Calculated properties

We ran GGA-PBEsol on Ti4MgN4 in I4/mmm and found that its formation energy is -1.63 eV/atom.
We ran Boltzmann equation in r²SCAN+U on Pd4NiO5 in P4_2/m (temperature: 300) and found that its mean width of the phonons, as a share of their frequency, at 300 K by the Boltzmann equation in r2SCAN+U is 0.56 % and its share of the lattice thermal conductivity that is tunnelling between modes at 300 K by the Boltzmann equation in r2SCAN+U is 0.67 %.
We ran r²SCAN+rVV10 on IrGaSe3 in C2/m and found that its volume is 21.0 Å³/atom.
We ran r²SCAN, from the optical spectrum on TiSCl in Pmmn (wavelength: 633, thickness: 10) and found that its plasma energy of the free electrons is 3.65 eV.